DFT results

With LAK, we obtain for monoclinic Ni2PdPt [Cm] (ferromagnetic order) a net magnetic moment μ of 0.62 Bohr magnetons per atom. With WC, we obtain for rhombohedral SnMnSe3 [R3] (uniaxial [0001] strain of -2%) a net magnetic moment μ of 0.69 Bohr magnetons per atom. Calculations on PrBi2O4I [P4/mmm] with r²SCAN yield a net magnetic moment μ of 0.24 Bohr magnetons per atom. With r²SCAN, we obtain for Pr2NiTiO6 [Fm-3m] (at 4 GPa) a net magnetic moment μ of 0.60 Bohr magnetons per atom. Calculations on orthorhombic TiCoK2O4 [Pmm2] (at a pressure of 4 GPa) with GGA-PBEsol (remark: doubtful) yield a net magnetic moment μ of 0.03 Bohr magnetons per atom. Calculations on orthorhombic MnCrSi2 [Pmn2_1] (keeping the TiMnSi2 lattice) with LDA yield a net magnetic moment μ of 0.66 Bohr magnetons per atom. With PBE+U, we obtain for Cs4K2Mn2O7 [P21/c] a net magnetic moment μ of 0.40 Bohr magnetons per atom. With PBE+U, we obtain for monoclinic V3CrTl2O8 [C2/m] a net magnetic moment μ of 0.63 Bohr magnetons per atom. Experiment gives PtNi (disordered, Fm-3m) a saturation moment per atom of 0.25 μB (disordered, vibrating sample magnetometer). With GGA-PBE, we obtain for PtNi [P-3m1] a net magnetic moment μ of 0.50 Bohr magnetons per atom. Calculations on cubic MnTe [Fm-3m] (antiferromagnetic order between adjacent (111) planes) with TPSS yield a net magnetic moment μ of 0.00 Bohr magnetons per atom. Calculations on monoclinic CoCdSe2 [Cm] with HSE yield a net magnetic moment μ of 0.00 Bohr magnetons per atom. Calculations on ZnNi2O4 [Fd-3m] with LDA yield a net magnetic moment μ of 0.28 Bohr magnetons per atom. With GGA-PBE, we obtain for CsYMn2O6 [P-6m2] a net magnetic moment μ of 0.59 Bohr magnetons per atom. With LDA, we obtain for Cu2FeSnS4 [Fmm2] (+1.5% biaxial strain in the (100) plane) a net magnetic moment μ of 0.00 Bohr magnetons per atom. With PBE+U, we obtain for monoclinic VBaN2O8 [C2/m] a net magnetic moment μ of 0.08 Bohr magnetons per atom. Calculations on trigonal Cu11Ag3Co2 [P3m1] with GGA-PBEsol yield a net magnetic moment μ of 0.19 Bohr magnetons per atom.